HfWO$_4$ (hafnium tungsten oxide) (No. 65) was studied in OFR2, where its formation energy from the elements equals -2.59 eV/atom.

L12 MnNi$_3$ (uniaxially strained by +2% along [110], zero transverse strain) was studied in HSE12s, where its theoretical VBM–CBM gap equals 0.00 eV. When unstrained MnNi3 (ordered fcc, Pm-3m) is measured, the band gap is 0 eV (metallic, no gap).

Na2NiZnO4 (P2/m) (+2.4% uniaxial strain along [100]) was studied in HSE, where its V/N equals 10.2 Å³ per atom.

BaSrAl2Ga2O8 (P-3) (+1% biaxial strain in the (0001) plane, other dimensions held) was studied in HSE, where its theoretical lowest direct bandgap equals 5.282 eV.

WNb2Al (P4/mmm) was studied in optB88-vdW, where its N(E) within ~0.2 eV of E$_F$ equals 0.782 states/eV per atom and its avg. Fermi velocity v$_F$ equals 2.994 10⁵ m/s.

YGaO$_3$ (yttrium gallium oxide) (No. 161) was studied in HSE, where its theoretical VBM–CBM gap equals 5.62 eV.

Ga$_4$P$_2$AsSb (No. 156) (uniaxially strained by +2% along [1$\bar{1}$00]) was studied in PET-OMat-S (machine-learned potential), where its lowest optical phonon frequency at Γ (imaginary shown as negative) equals 39.40 cm-1.

Within GGA-PBEsol, Sr$_4$N$_2$HBr (No. 166) is found to have a static k value of 17.9.

Cs2AuCl (Fm-3m) was studied in rSCAN, where its V/N equals 37.6 Å³ per atom.

HgPbCl$_6$ (mercury lead chloride) (No. 148) was studied in r²SCAN, where its V/N equals 26.8 Å³ per atom.

Within HSE, BaAg2Se2 (I41/amd) is found to have a lowest optical phonon frequency at Γ (imaginary shown as negative) of 21.04 cm-1.

Within HSE06+D3(BJ), Ta$_6$Te$_3$S (No. 38) (uniaxially strained by -1% along [010]) is found to have a N(E) within ~0.2 eV of E$_F$ of 0.469 states/eV per atom, a strain energy E$_s$ of 1.477 meV/atom and a uniaxial stress σ (positive in tension) of -2.568 GPa.

Within rev-vdW-DF2, ScZn3InO6 (R3m) is found to have a V/N of 12.7 Å³ per atom.

Within r²SCAN, Ti$_2$Ru$_3$ intermetallic (No. 139) is found to have a N(E) within ~0.2 eV of E$_F$ of 0.696 states/eV per atom, a direction-averaged Drude plasma frequency of 4.357 eV, a ħω_p,ab of 4.824 eV, a free-carrier plasma energy in the c direction of 3.226 eV, a direction-averaged ρλ of 11.16 10⁻¹⁶ Ω m² and a ρλ perpendicular to the c-axis of 9.311 10⁻¹⁶ Ω m².

Ta$_4$Cr intermetallic (No. 166) was studied in r²SCAN, where its mass density equals 15.39 g cm⁻³, its nearest-neighbor distance averaged over all atoms equals 2.720 angstrom, its unit cell dimension a equals 4.555 angstrom, its c equals 13.97 angstrom and its average distance from the Cr site to its 8 nearest neighbors equals 2.746 angstrom.

Within OFR2, SrLaPd2Sb2 (P-3m1) is found to have a V/N of 25.8 Å³ per atom.

CsHg$_2$GaSe$_4$ (cesium mercury gallium selenide) (No. 23) was studied in HSE, where its V/N equals 34.2 Å³ per atom.

Ta3W2 (I4/mmm) was studied in HSE, where its N(E) within ~0.2 eV of E$_F$ equals 0.748 states/eV per atom.

Within GGA-PBEsol, Sc$_2$GaCu$_3$O$_6$ (scandium gallium copper oxide) (No. 12) (remark: doubtful: it relaxed to a cell whose proportions differ from the given one's by over 8%) is found to have a formation energy from the elements of -2.07 eV/atom.

Within GGA-PBEsol, 2H-barium nickelate (uniaxially strained by -3% along [0001]) is found to have a strain energy E$_s$ of 9.215 meV/atom and a uniaxial stress σ (positive in tension) of -7.744 GPa.

Mn3Zn2Al (Cmmm) was studied in PET-OMat-S (machine-learned potential), where its lowest optical phonon frequency at Γ (imaginary shown as negative) equals 130.7 cm-1.

Within HSE, KCoO$_2$ (potassium cobalt oxide) (No. 129) (under biaxial strain of -2% in the (001) plane) (remark: not the ground state; without LO-TO splitting) is found to have an ω$_{max}$(Γ) of 809 cm-1.

Hg$_4$STe$_3$ (No. 156) was studied in GGA-PBEsol, where its formation energy from the elements equals -0.12 eV/atom.

Ba$_3$Sb$_2$O$_8$ (No. 166) (under biaxial strain of +1.2% in the (0001) plane) was studied in LDA, where its theoretical VBM–CBM gap equals 2.73 eV.